- Cs2ThCl6 (space group No. 63): r2SCAN+rVV10 calculated minimum direct energy gap 4.41 eV
- Na3Co5O10 (space group Cm): r2SCAN+U magnetic moment 0.00 Bohr magnetons per atom
- BaBi2O6 (space group P-31m): DFT-r2SCAN density 6.88 g/cm³, formation energy with respect to competing phases -10 meV per atom, E_coh 4.12 eV/atom
- MgTa2Be3 (space group No. 194): DFT-r2SCAN maximum local moment m_max 0.22 μ_B, net magnetization 0.10 T, Fermi-level spin polarization magnitude 8 %, energy gain of the FM state over the most stable alternative spin configuration 7.7 meV per magnetic atom
- BaCu2CdF8 (space group No. 97): DFT-r2SCAN ΔHf -2.58 eV/atom
- K2TiS3 (space group No. 63): HSEsol ΔHf -1.52 eV/atom
- Na3NiO4 (space group No. 31): r2SCAN+U V/N 12.8 A^3/atom
- CrVO3 (space group P21/c): r2SCAN+U density 5.05 g/cm³, formation energy with respect to competing phases 1 meV per atom